First-principles data

Calculations on the gas-phase silylation SiH2I2 + SiH4 → SiH3SiH2I + HI with PBE0-D3(BJ)//ωB97X-D3(BJ) (remark: not checked against measurements) yield a ΔH‡ (298 K, singlet path, vs. separated reactants) of 173.3 kJ mol⁻¹.
With ωB97M(2)//PBE0-D3(BJ), we obtain for the gas-phase reaction CrCp2 + HF → CrCpF + CpH (remark: not checked against measurements; a ground state's spin is unsure; the products need a change of spin; the barrier from the reactants' complex may be much higher) a ΔH‡ (298 K), one step, relative to separated reactants of 117.4 kJ mol⁻¹.
With RPBE//PBE0-D3(BJ), we obtain for the gas-phase reaction HiPr-amd → CH3CH(CH3)NHC(CH3)NH + CH3CHCH2 (HiPr-amd: N,N'-diisopropylacetamidine) (remark: the same calculation in ωB97M-V missed its lab check on main-group barriers) a ΔH‡ at 298 K for one step of 238.0 kJ mol⁻¹.
Calculations on the gas-phase abstraction Ni(tmeda)Cl2 + H → Ni(tmeda)Cl + HCl (tmeda: tetramethylethylenediamine) with r2SCAN-D4//ωB97X-D3(BJ) (remark: the same calculation in ωB97M-V missed its lab check on activation energies; the saddle lies below the separated products) yield an enthalpy of the doublet transition state relative to the separated reactants at 298 K of -89.6 kJ mol⁻¹.
With CCSD(T)//PBE0-D3(BJ), we obtain for the gas-phase reaction SnCl4 + H2O → SnCl3(OH) + HCl (remark: not checked against measurements; the barrier from the reactants' complex may be much higher) a ΔH‡ (298 K), one step, relative to separated reactants of 66.7 kJ mol⁻¹.
Calculations on the gas-phase reaction CuCp2 + H2O → CuCp(OH) + CpH with ωB97M(2)//PBE0-D3(BJ) (remark: not checked against measurements; the saddle lies below the separated products; the barrier from the reactants' complex may be much higher) yield a ΔH‡ (298 K), one step, relative to separated reactants of 61.6 kJ mol⁻¹.
With PBE0-D3(BJ), we obtain for the gas-phase reaction AsH3 + HF → AsH2F + H2 (remark: not checked against measurements; the barrier from the reactants' complex may be much higher) a ΔH‡ (298 K), one step, relative to separated reactants of 215.3 kJ mol⁻¹ and a ΔS^‡ of the elementary step at 298 K and 1 bar, vs. separated reactants of -116 J/(mol K).
Calculations on the gas-phase reaction Si(OCH3)3(CH2CH2CH3) + Si(NH2)4 → Si(NH2)3(NHSi(OCH3)2(CH2CH2CH3)) + CH3OH (second reactant: a molecular model of an amino group; surface modeled: silicon nitride) with PW6B95-D3(BJ)//ωB97X-D3(BJ) (remark: not checked against measurements) yield a ΔH‡ (298 K, singlet path, vs. separated reactants) of 103.6 kJ mol⁻¹.
Calculations on the gas-phase reaction WCp2H2 + NH3 → WCpH2(NH2) + CpH with r2SCAN-D4//PBE0-D3(BJ) (remark: not checked against measurements; the saddle lies below the separated products; the barrier from the reactants' complex may be much higher) yield a ΔH‡ (298 K), one step, relative to separated reactants of 155.0 kJ mol⁻¹.
Calculations on the gas-phase reaction SeH(iBu) → SeH2 + Me2C=CH2 with CCSD(T)//PBE0-D3(BJ) (remark: not checked against measurements) yield an enthalpy of activation, ΔH‡, at T = 298 K for one step of 268.2 kJ mol⁻¹.
Calculations on the vapor-phase conversion of BCl3 and SiH(CH3)3 into BHCl2 and SiCl(CH3)3 by exchange of ligands with r2SCAN-D4//ωB97X-D3(BJ) (remark: not checked against measurements) yield a ΔH‡ (298 K, singlet path, vs. separated reactants) of 54.6 kJ mol⁻¹.
With PBE0-D3(BJ)//ωB97X-D3(BJ), we obtain for the gas-phase reaction MoO2Cl2 + C6H5OH → MoO2(OC6H5)Cl + HCl (second reactant: a molecular model of a phenolic hydroxyl; surface modeled: an oxidised carbon mask, or a resist) (remark: not checked against measurements) a ΔH‡ (298 K, singlet path, vs. separated reactants) of 37.2 kJ mol⁻¹.
With ωB97M-V//ωB97X-D3(BJ), we obtain for the gas-phase protolysis WH2Cp2 + N2H4 → WH(NH2NH)Cp2 + H2 (remark: this method missed its lab check on activation energies) a ΔH‡ (298 K, singlet path, vs. separated reactants) of 251.4 kJ mol⁻¹.
Calculations on the gas-phase reaction AlH2(nPr) → AlH3 + propene with r2SCAN-D4//PBE0-D3(BJ) (remark: the same calculation in ωB97M-V missed its lab check; the saddle lies below the separated products) yield an enthalpy of activation, ΔH‡, at T = 298 K for one step of 84.4 kJ mol⁻¹.
With ωB97M(2)//PBE0-D3(BJ), we obtain for the gas-phase reaction GeH3(vinyl) → GeH2 + C2H4 (remark: not checked against measurements) an enthalpy of activation, ΔH‡, at T = 298 K for one step of 244.3 kJ mol⁻¹.
Calculations on the gas-phase ligand exchange MoO2Br2 + Zn(C2H5)2 → MoO2(C2H5)Br + Zn(C2H5)Br with PBE0-D3(BJ)//ωB97X-D3(BJ) (remark: not checked against measurements) yield a ΔH‡ (298 K, singlet path, vs. separated reactants) of 0.4 kJ mol⁻¹.
Calculations on the gas-phase reaction WBr6 + H2O → WBr5(OH) + HBr with ωB97M-V//PBE0-D3(BJ) (remark: not checked against measurements; the barrier from the reactants' complex may be much higher) yield a ΔH‡ (298 K), one step, relative to separated reactants of 71.4 kJ mol⁻¹, a ΔG‡ (298 K, 1 bar), one step, relative to separated reactants of 111 kJ mol⁻¹, a ΔG‡ (500 K, 1 bar), one step, relative to separated reactants of 139 kJ mol⁻¹ and a ΔG‡ (700 K, 1 bar), one step, relative to separated reactants of 167 kJ mol⁻¹.
Calculations on the gas-phase reaction Al(N(CH3)2)3 → AlH(N(CH3)2)2 + CH3NCH2 with ωB97M(2)//PBE0-D3(BJ) (remark: the same calculation in ωB97M-V missed its lab check on main-group barriers) yield a ΔH‡ at 298 K for one step of 185.1 kJ mol⁻¹.
Calculations on the gas-phase reaction Si(NHiPr)(OMe)3 → Si(NH2)(OMe)3 + propene with CCSD(T)//PBE0-D3(BJ) (remark: not checked against measurements) yield an enthalpy of activation, ΔH‡, at T = 298 K for one step of 300.4 kJ mol⁻¹.
Calculations on the gas-phase reaction GeF4 + H2S → GeF3(SH) + HF with ωB97M-V//PBE0-D3(BJ) (remark: not checked against measurements; the barrier from the reactants' complex may be much higher) yield a ΔH‡ (298 K), one step, relative to separated reactants of 83.9 kJ mol⁻¹, a ΔG‡ (298 K, 1 bar), one step, relative to separated reactants of 124 kJ mol⁻¹, a ΔG‡ (500 K, 1 bar), one step, relative to separated reactants of 153 kJ mol⁻¹ and a ΔG‡ (700 K, 1 bar), one step, relative to separated reactants of 181 kJ mol⁻¹.
Calculations on the gas-phase reaction Zr(MeCp)(OtBu)3 → Zr(MeCp)(OH)(OtBu)2 + Me2C=CH2 with ωB97M-V//PBE0-D3(BJ) (remark: not checked against measurements) yield an enthalpy of activation, ΔH‡, at T = 298 K for one step of 248.8 kJ mol⁻¹, an activation Gibbs energy ΔG‡ at 298 K and 1 bar for a single step of 250 kJ mol⁻¹, an activation Gibbs energy ΔG‡ at 500 K and 1 bar for a single step of 251 kJ mol⁻¹ and an activation Gibbs energy ΔG‡ at 700 K and 1 bar for a single step of 252 kJ mol⁻¹.
With ωB97M-V//PBE0-D3(BJ), we obtain for the gas-phase reaction PH2(NiPr2) → PH2(NHiPr) + propene (remark: not checked against measurements) an enthalpy of activation, ΔH‡, at T = 298 K for one step of 282.4 kJ mol⁻¹, an activation Gibbs energy ΔG‡ at 298 K and 1 bar for a single step of 282 kJ mol⁻¹, an activation Gibbs energy ΔG‡ at 500 K and 1 bar for a single step of 281 kJ mol⁻¹ and an activation Gibbs energy ΔG‡ at 700 K and 1 bar for a single step of 280 kJ mol⁻¹.
Calculations on the gas-phase reaction Al(OEt)3 + H2O → Al(OH)(OEt)2 + EtOH with PBE0-D3(BJ) (remark: not checked against measurements; the saddle lies below the separated products; the reactants first form a complex; the barrier from the reactants' complex may be much higher) yield a ΔH‡ (298 K), one step, relative to separated reactants of -71.2 kJ mol⁻¹ and a ΔS^‡ of the elementary step at 298 K and 1 bar, vs. separated reactants of -163 J/(mol K).
With r2SCAN-D4//ωB97X-D3(BJ), we obtain for the gas-phase reaction HfCl4 + cyclo[NHSiH2NHSiH2] → Hf(NHSiH2NHSiH2Cl)Cl3 (second reactant: a molecular model of a silazane ring of two Si; surface modeled: silicon nitride) (remark: not checked against measurements; a structure keeps a stray imaginary mode) a ΔH‡ (298 K, singlet path, vs. separated reactants) of -20.6 kJ mol⁻¹.